Q: What does DFT-HSE06 give for the •C≡Si3 defect near the interface of SiO$_2$ on polar-face 4H-SiC in model 3 (4H-SiC(000$\bar{1}$) C-face/SiO$_2$, interface no. 2, 1.0 Å on the semiconductor side) (remark: one site in one model; this method failed its lab check)?
A: The Franck–Condon level for 0 → -1 above the valence band top of 4H-SiC is 2.50 eV, the Franck-Condon shift in the final state of the 0 → -1 charge transition is 0.61 eV, the Franck–Condon level for -1 → 0 above the valence band top of 4H-SiC is 1.26 eV, the Franck-Condon shift in the final state of the -1 → 0 charge transition is 0.62 eV and the ΔQ (0/-1) is 1.4 amu^½ Å.